Simulation summary

Within r2SCAN, a (001) slab of Au<sub>2</sub>Nb (space group Cmcm, no. 63) (9.6 Å film) (remark: doubtful: the cells may differ in a second way, such as a distortion that only some of them made, so their differences needn't come from the stated change) is found to have a ⟨d<sub>NN</sub>⟩ of 2.751 Å, a film thickness t from the outermost nuclear positions of 7.406 Å and a minimum interatomic distance of 2.601 Å. The (001) surface of scheelite-type KTcO4 (space group I41/a) (12.6 Å film) was studied in r2SCAN, where its ⟨d<sub>NN</sub>⟩ equals 1.889 Å, its film thickness t from the outermost nuclear positions equals 11.35 Å and its minimum interatomic distance equals 1.704 Å.